Compound & Space group & Case & Method & E_vac − E_CBM [eV] & expt. \\
\hline
(10-10)-oriented 4H-zinc selenide surface & - & 10.4 Å film & DFT (PBEsol) & 4.15 & ZnSe (cubic, F-43m): electron affinity 4.09 eV \\
In2O3 & - & (0001) film, about 10 Å thick, with Sc for the outermost In & DFT (PBEsol) & 4.74 & - \\
(010)-oriented GeSiO4 surface & P21/c & 8.7 Å film & HSE06@PBE & 5.20 & - \\
(11-20)-oriented CuPt-ordered GaAlAs2 surface & - & 4.1 Å film & HSE06@PBE & 3.41 & - \\